DFT results

With r2SCAN, we obtain for YNi5As2 (space group Immm) a ⟨V_Bader⟩(Y) of 14.6 Å^3, a ⟨V_Bader⟩(Ni) of 12.6 Å^3 and a ⟨V_Bader⟩(As) of 16.6 Å^3.

With r²SCAN+rVV10, we obtain for rhombohedral RbBrCl2 (space group R-3m, rhombohedral) an in-plane (ab) hole effective mass of 3.1 mₑ and a c-axis hole effective mass of 1.3 mₑ.